Computed values

- β-H2CoO2: DFT-LDA magnetic moment per atom 0.60 μB per atom
- Ni5Ge (Cmme), (110) surface, 6.0 Å film: r2SCAN meta-GGA magnetic moment per atom 0.48 μB per atom